Simulation summary

chalcopyrite ZnSnP2 [I-42d] (+3% uniaxial strain along [110]) was studied in PET-OMat-S (machine-learned potential), where its strain energy per atom equals 6.199 meV/atom and its uniaxial stress (tension positive) equals 2.822 GPa.

Cd3STe2 [Imm2] (-1% biaxial strain in the (001) plane) was studied in PET-OMAD-S+D3(BJ) (machine-learned potential), where its strain energy per atom equals 0.790 meV/atom and its mean biaxial stress (tension positive) equals -0.428 GPa.

triclinic Nb2O2IBr3 [P1, #1] (uniaxial strain ∥ [010]: +3%) was studied in CHGNet 0.3.0+D3(BJ) (machine-learned potential) (remark: doubtful: it relaxed to a cell whose proportions differ from the given one's by over 8%), where its strain energy per atom equals -15.47 meV/atom and its uniaxial stress (tension positive) equals 0.946 GPa.

Within r²SCAN+D3(BJ)-ATM, monoclinic Sr5MgO6 [C2/m, #12] ((100) biaxial strain, ε = +2%) is found to have a strain energy per atom of 7.527 meV/atom and a mean biaxial stress (tension positive) of 3.731 GPa.